Mg₃Br₄Cl₂, ultrathin sheet by rev-vdW-DF2 => electron affinity 3.24 eV
Mg2ZnO3, (10-10) film, about 10 Å thick ({211} on the underlying cubic axes), with Ca for the outermost Mg by DFT (PBEsol) => electron affinity 2.25 eV
Bi₂Te₃ (dibismuth tritelluride) (R3̄m), ultrathin sheet, layer count 2 by HSE06@PBE => electron affinity 4.24 eV; vs observed: Bi2Te3 (R-3m): electron affinity = 5.2 eV
PbSbAsO₆(112̄0) surface (P312), thickness t = 10.3 Å by DFT-LDA => electron affinity 5.08 eV
Hf₂Zr₂Se₅S₃, ultrathin sheet by DFT (PBE) => electron affinity 5.13 eV
zuktamrurite (iron diphosphide), (010) surface, thickness t = 14.1 Å by DFT (PBE) (remark: doubtful) => electron affinity 5.13 eV
InAl₂N₃(110) surface (Cmc2₁), thickness t = 9.8 Å by PBE0@PBE => electron affinity 3.13 eV
HgZnSeTe (P3m1), (11-20) surface, 6.4 Å film by r2SCAN+D4 => electron affinity 3.80 eV
InGaSe₃(112̄0) surface (R3c), thickness t = 13.6 Å by DFT (r2SCAN) => electron affinity 5.27 eV
chalcopyrite zinc tin antimonide(110) surface, thickness t = 4.5 Å by DFT (PBEsol) => electron affinity 4.32 eV
chalcopyrite magnesium silicon arsenide(110) surface (I4̄2d), thickness t = 4.2 Å by DFT (r2SCAN) => electron affinity 4.22 eV
KO₃Br(112̄0) surface (R3m), thickness t = 9.1 Å by hybrid DFT (HSE06) => electron affinity 1.64 eV